Computed values

| compound | symmetry | method | result |
|---|---|---|---|
| La₁₅Ni₈O₃₂ | Cm | r²SCAN+U | electrons per atom (filled shells, La 5d) 1.2; band centre from the Fermi level (filled shells, La 5d) -3.43 eV; electrons per atom (filled shells, La 4f) 0.2; band centre from the Fermi level (filled shells, La 4f) -2.56 eV; electrons per atom (filled shells, Ni 3d) 8.1; band centre from the Fermi level (filled shells, Ni 3d) -3.80 eV |
| CaPt₆B₃ | Cm | r²SCAN | electrons per atom (filled shells, Pt 5d) 8.9; band centre from the Fermi level (filled shells, Pt 5d) -3.97 eV; electrons per atom (filled shells, B 2p) 2.5; band centre from the Fermi level (filled shells, B 2p) -5.17 eV |
| ScSnH | P6̄m2 | r²SCAN | electrons per atom (filled shells, H 1s) 1.2; band centre from the Fermi level (filled shells, H 1s) -5.22 eV |
| Ag₁₂Au₃In | P4/mmm | r²SCAN | electrons per atom (filled shells, Ag 4d) 9.9; band centre from the Fermi level (filled shells, Ag 4d) -4.81 eV; electrons per atom (filled shells, Au 5d) 9.8; band centre from the Fermi level (filled shells, Au 5d) -4.29 eV; electrons per atom (filled shells, In 5s) 1.4; band centre from the Fermi level (filled shells, In 5s) -5.96 eV |
| Mg₁₄AgGa | Amm2 | r²SCAN | electrons per atom (filled shells, Ag 4d) 9.9; band centre from the Fermi level (filled shells, Ag 4d) -5.25 eV; electrons per atom (filled shells, Ga 4s) 1.8; band centre from the Fermi level (filled shells, Ga 4s) -6.07 eV; electrons per atom (filled shells, Ga 4p) 3.5; band centre from the Fermi level (filled shells, Ga 4p) -2.70 eV |
| AlSnS₂ | R3̄m | r²SCAN | electrons per atom (filled shells, Al 3p) 1.7; electrons per atom (filled shells, Sn 5s) 1.7; band centre from the Fermi level (filled shells, Sn 5s) -6.34 eV; electrons per atom (filled shells, Sn 5p) 2.0; band centre from the Fermi level (filled shells, Sn 5p) -3.07 eV; electrons per atom (filled shells, S 3p) 4.7 |
| ferroelectric tin thiohypodiphosphate | - | r²SCAN | electrons per atom (filled shells, Sn 5s) 1.9; band centre from the valence band top (filled shells, Sn 5s) -4.87 eV; electrons per atom (filled shells, Sn 5p) 1.6; electrons per atom (filled shells, P 3p) 2.9; electrons per atom (filled shells, S 3p) 4.5; band centre from the valence band top (filled shells, S 3p) -2.57 eV |
| TiTaMoMn | F4̄3m | r²SCAN | electrons per atom (filled shells, Ti 3d) 2.8; band centre from the Fermi level (filled shells, Ti 3d) -1.68 eV; electrons per atom (filled shells, Ta 5d) 4.0; band centre from the Fermi level (filled shells, Ta 5d) -2.20 eV; electrons per atom (filled shells, Mo 4d) 5.5; band centre from the Fermi level (filled shells, Mo 4d) -1.99 eV |
| CeMnH5 | Cmcm | r²SCAN | electrons per atom (filled shells, H 1s) 1.1; band centre from the Fermi level (filled shells, H 1s) -4.69 eV |
| Ir₆Zn₅Ga | Immm | r²SCAN | electrons per atom (filled shells, Ga 4p) 2.5; band centre from the Fermi level (filled shells, Ga 4p) -4.48 eV |
| Mg₂MnNi₂ | Immm | r²SCAN | electrons per atom (filled shells, Mn 3d) 5.7; band centre from the Fermi level (filled shells, Mn 3d) -2.96 eV; electrons per atom (filled shells, Ni 3d) 9.0; band centre from the Fermi level (filled shells, Ni 3d) -1.78 eV |
| C11H19ClN2Pd | P-1 | r²SCAN+rVV10 | electrons per atom (filled shells, N 2p) 3.6; band centre from the valence band top (filled shells, N 2p) -5.40 eV; electrons per atom (filled shells, H 1s) 0.7; band centre from the valence band top (filled shells, H 1s) -5.44 eV; electrons per atom (filled shells, Pd 4d) 8.8; band centre from the valence band top (filled shells, Pd 4d) -1.12 eV |
| Ca3InGa3 | C2/m | r²SCAN | electrons per atom (filled shells, In 5s) 1.1; band centre from the Fermi level (filled shells, In 5s) -5.98 eV; electrons per atom (filled shells, In 5p) 2.4; band centre from the Fermi level (filled shells, In 5p) -2.87 eV; electrons per atom (filled shells, Ga 4s) 1.3; band centre from the Fermi level (filled shells, Ga 4s) -6.09 eV |
| Y₃Mg₃CuAuGa | P6̄ | r²SCAN | electrons per atom (filled shells, Y 4d) 2.3; band centre from the Fermi level (filled shells, Y 4d) -1.73 eV; electrons per atom (filled shells, Cu 3d) 9.8; band centre from the Fermi level (filled shells, Cu 3d) -3.05 eV; electrons per atom (filled shells, Au 5d) 9.6; band centre from the Fermi level (filled shells, Au 5d) -5.15 eV |
| V₃GaN | Pm3̄m | r²SCAN | electrons per atom (filled shells, N 2p) 4.2; band centre from the Fermi level (filled shells, N 2p) -6.02 eV |
| TiIr₃Ga₂ | Cmmm | r²SCAN | electrons per atom (filled shells, Ti 3d) 2.8; band centre from the Fermi level (filled shells, Ti 3d) -3.68 eV; electrons per atom (filled shells, Ir 5d) 8.0; band centre from the Fermi level (filled shells, Ir 5d) -3.82 eV; electrons per atom (filled shells, Ga 4s) 1.1; band centre from the Fermi level (filled shells, Ga 4s) -8.71 eV |